DFT results

We ran HSE06 on CuScSSe (space group P3m1) (remark: doubtful: it includes the strain energy of another functional's geometry) and found that its energy of formation is -1.40 eV per atom. We ran r2SCAN on AgScGeS4 (space group I-4) and found that its energy of formation is -0.92 eV per atom.